Computed values

Ca2PdGe in Amm2; r²SCAN; average volume of calcium atoms by Bader partitioning: 15.8 Å3; average volume of palladium atoms by Bader partitioning: 34.5 Å3; average volume of germanium atoms by Bader partitioning: 34.5 Å3
monoclinic Fr3CoO3 in #11; r2SCAN+U+rVV10; average volume of francium atoms by Bader partitioning: 38.0 Å3; average volume of cobalt atoms by Bader partitioning: 14.2 Å3; average volume of oxygen atoms by Bader partitioning: 18.4 Å3
rhombohedral Ag7SbTe6 in #146; r2SCAN+rVV10; average volume of silver atoms by Bader partitioning: 20.7 Å3; average volume of antimony atoms by Bader partitioning: 24.5 Å3; average volume of tellurium atoms by Bader partitioning: 32.8 Å3
monoclinic NaCa2MnCl8 in #10; r2SCAN+U+rVV10; average volume of sodium atoms by Bader partitioning: 9.3 Å3; average volume of calcium atoms by Bader partitioning: 13.2 Å3; average volume of manganese atoms by Bader partitioning: 9.7 Å3; average volume of chlorine atoms by Bader partitioning: 32.1 Å3
cubic La4CrGa12 in #229; r²SCAN; average volume of lanthanum atoms by Bader partitioning: 22.1 Å3; average volume of chromium atoms by Bader partitioning: 17.0 Å3; average volume of gallium atoms by Bader partitioning: 21.1 Å3
triclinic Y7C2NI12 in #2; r2SCAN+rVV10; average volume of yttrium atoms by Bader partitioning: 15.7 Å3; average volume of carbon atoms by Bader partitioning: 16.2 Å3; average volume of nitrogen atoms by Bader partitioning: 15.0 Å3; average volume of iodine atoms by Bader partitioning: 49.0 Å3
triclinic C10H10Br2Cl4CoN2 in #2; r2SCAN+rVV10; average volume of nitrogen atoms by Bader partitioning: 13.7 Å3; average volume of hydrogen atoms by Bader partitioning: 5.2 Å3; average volume of cobalt atoms by Bader partitioning: 12.9 Å3; average volume of carbon atoms by Bader partitioning: 10.5 Å3; average volume of bromine atoms by Bader partitioning: 35.7 Å3; average volume of chlorine atoms by Bader partitioning: 33.2 Å3
tetragonal CaMg2BiN in #123; r²SCAN; average volume of calcium atoms by Bader partitioning: 12.6 Å3; average volume of magnesium atoms by Bader partitioning: 6.6 Å3; average volume of bismuth atoms by Bader partitioning: 48.1 Å3; average volume of nitrogen atoms by Bader partitioning: 21.8 Å3